Calculated properties

| Compound | System | Method | Remark | Result |
|---|---|---|---|---|
| hafnon (hafnium silicate) | zirconium-for-silicon substitution (Zr(Si)) | DD-RSH-CAM | this charge state isn't settled | shortest Zr–O separation, defect charge -1 1.95 Å; Δr(Zr) from the lattice site, q = -1 0.00 Å; shortest Zr–O separation, defect charge -2 1.91 Å; Δr(Zr) from the lattice site, q = -2 0.37 Å; shortest Zr–O separation, defect charge -4 1.96 Å; Δr(Zr) from the lattice site, q = -4 0.25 Å |
| ferroelectric orthorhombic hafnia | zirconium-for-hafnium substitution (Zr(Hf)) | HSE06 | - | shortest Zr–O separation, defect charge 0 2.02 Å; Δr(Zr) from the lattice site, q = 0 0.01 Å; shortest Zr–O separation, defect charge -4 2.08 Å; Δr(Zr) from the lattice site, q = -4 0.47 Å |